Calculated properties

BaRuO5 (R-3c) | r2SCAN shifted to the HSE06 gap | ordinary refractive index at 589 nm 3.17 | refractive index for 589 nm light polarised parallel to the c-axis 2.63
triclinic Sr3CoNbO7 (#1) | r2SCAN+U | spacing between the uppermost valence band and the next one of like spin 0.00 eV
ScCu5In7 (Imm2) | DFT (r2SCAN) | Drude plasma frequency 4.70 eV | Fermi velocity v_F (rms) 7.45 ×10⁵ m/s | ρλ 17.8 ×10⁻¹⁶ Ω m² | minimum unscreened plasma frequency 4.42 eV | maximum Drude plasma frequency 4.89 eV | electrical resistivity times electron mean free path (ρ·λ) for transport along the best axis 16.4 ×10⁻¹⁶ Ω m²
orthorhombic CaSc3S4 (#65) | DFT (r2SCAN) | density of states at the Fermi energy 0.48 per eV per atom